First-principles data

SevenNet-0 (machine-learned potential) run on Co₂Si₃ (#116) finished: E_f = -0.40 eV atom⁻¹
r2SCAN+SOC run on Zn2InP2 (I4/mmm) finished: E_f = -0.02 eV atom⁻¹
optB86b-vdW run on Sr₄PdAg₃ (#166) (remark: doubtful: it includes the strain energy of another functional's geometry) finished: E_f = -0.36 eV atom⁻¹
LDA run on CsKLiSb (#11) (remark: doubtful: it includes the strain energy of another functional's geometry) finished: E_f = -0.52 eV atom⁻¹
PBEsol run on Cu₃Ga₂ (#164) finished: E_f = -0.08 eV atom⁻¹
WC run on Y₂S₂Te (#139) (remark: doubtful: it includes the strain energy of another functional's geometry) finished: E_f = -1.77 eV atom⁻¹
HSE06 run on Mg₃HgZn₄S₈ (#156) finished: E_f = -1.06 eV atom⁻¹
mBEEF run on Ti2CuAl4 (R-3m) (remark: doubtful: it includes the strain energy of another functional's geometry) finished: E_f = -0.14 eV atom⁻¹
PBEsol run on Co5AuAgIn5 (Cm) finished: E_f = 0.12 eV atom⁻¹
LDA run on ZrNi₂Si₂ (#139) finished: E_f = -0.91 eV atom⁻¹
PBEsol run on Pb₂BO₃Br (#150) finished: E_f = -1.69 eV atom⁻¹
r2SCAN run on LuPdAl (#62) finished: E_f = -0.93 eV atom⁻¹
rSCAN run on HfSnPt₂Te₈ (#10) (remark: doubtful: it includes the strain energy of another functional's geometry) finished: E_f = -0.43 eV atom⁻¹
PET-MAD-S 1.6 (machine-learned potential) run on Ag3In5 (Pmmm) finished: E_f = 0.01 eV atom⁻¹
LDA run on Li₄AuCu₃ (#25) finished: E_f = -0.04 eV atom⁻¹
PET-OMat-S (machine-learned potential) run on WCoNi₂Si₅ (#44) finished: E_f = -0.26 eV atom⁻¹